DFT results

Calculations on CdSeO3 (Pnma) (temperature: 300) with Boltzmann equation in PET-MAD, on a structure that the potential relaxed and DFT didn't yield a MLIP-BTE fraction of phonon thermal conductivity arising from intermode tunneling at room temperature of 8 %, a relative weight of the four-phonon channel in the scattering of phonons that carry heat, from MLIP-based Boltzmann transport at room temperature of 6 % and a mean free path above which phonons carry half of the heat at room temperature (Boltzmann transport, machine-learned potential) of 17.7 nm. Calculations on rhombohedral Li$_{2}$Sn$_{2}$S$_{3}$ (R-3m, No. 166) with DFT-HSE06 yield a total magnetic moment per atom of 0.00 μB/atom. With r2SCAN with spin-orbit coupling, we obtain for TlBiO2 (P2) a VBM spin splitting (r2SCAN) of 8 meV, a r2SCAN spin splitting at the conduction band minimum of 283 meV and a ΔE$_{valley}$ (VBM, r2SCAN) of 8 meV. Calculations on rhombohedral PdGeS (R3, No. 146) with DFT-r2SCAN yield an E$_{f}$ of -0.48 eV atom⁻¹. Calculations on hexagonal SrZnGe (P6$_{3}$/mmc, No. 194) with DFT-PBEsol yield an e-ph-limited resistivity at room temperature, minimised over current direction of 71.19 μΩ·cm, a ratio of the largest to the smallest principal resistivity of 3.89 and an electrical resistivity of a square nanowire 8 nm wide at room temperature of 131.7 μΩ·cm. With r2SCAN+rVV10, we obtain for monoclinic Tl$_{2}$Ag$_{2}$ThTe$_{4}$ (C2/m, No. 12) a lowest optical phonon frequency at Γ of 30 1/cm and a highest phonon frequency of 156 1/cm. Calculations on trigonal Y$_{2}$H$_{2}$O (P-3m1, No. 164) with DFT-r2SCAN yield an E$_{f}$ of -1.73 eV atom⁻¹. With r2SCAN+rVV10, we obtain for orthorhombic CaRhIr (Imma, No. 74) a density of 10.61 g/cm³, an energy above the convex hull of competing phases of 7 meV atom⁻¹, an atomization energy per atom of 5.67 eV atom⁻¹ and a DOS at the Fermi level of 0.83 per eV per atom. Calculations on alpha-hafnium chloronitride with PBE+D3 yield an E$_{f}$ of -1.90 eV atom⁻¹. With DFT-r2SCAN, we obtain for monoclinic KNa$_{2}$B$_{3}$O$_{6}$ (Cc, No. 9) a theoretical smallest direct band-gap energy E$_{g}$,dir of 4.83 eV. With r2SCAN+rVV10, we obtain for orthorhombic CaPtGe$_{2}$ (Cmcm, No. 63) an E$_{f}$ of -0.79 eV atom⁻¹. Calculations on pyrite-type palladium diselenide with r2SCAN+rVV10, for the best-conducting or the mean polarisation yield an energy of the lowest-lying plasmon mode for the most conducting or the mean polarization of 20.10 eV. Calculations on hexagonal gallium monotelluride with r2SCAN+D4 yield a total magnetic moment per atom of 0.00 μB/atom. With DFT-r2SCAN, we obtain for monoclinic PbZnGeO$_{4}$ (Cc, No. 9) a theoretical energy band gap of 3.97 eV. Calculations on tetragonal NaAuBr$_{4}$ (I4/mcm, No. 140) with r2SCAN+rVV10 yield a theoretical smallest direct band-gap energy E$_{g}$,dir of 1.06 eV. Calculations on cubic LiMgBe$_{4}$ (F-43m, No. 216) with phonons alone in r2SCAN, at 300 K yield a mean free path of conduction electrons at room temperature with the r2SCAN meta-GGA of 18.7 nm.